ScGa2AlN4 in Pm, no. 6 was studied in DFT-PBE, where its hole effective mass (harmonic mean over directions) equals 2.314 m₀.